Computed values

We ran PET-OMat-S (machine-learned potential) on TaIrGe (P-62m) and found that its formation energy is -0.38 eV per atom.
When KMgP (P4/nmm) is calculated with r2SCAN, the formation energy is -0.81 eV per atom.
When the magnesium silicide MgSi (P2_1/m) is calculated with HSE06 (remark: doubtful: it includes the strain energy of another functional's geometry), the formation energy is -0.02 eV per atom.
When the bismuth telluride Bi2Te3 (Pnma) is calculated with r²SCAN+D4 (remark: doubtful: it includes the strain energy of another functional's geometry), the formation energy is -0.22 eV per atom. As measured, Bi2Te3 (R-3m) has a formation enthalpy of -77.4 kJ/mol (298 K).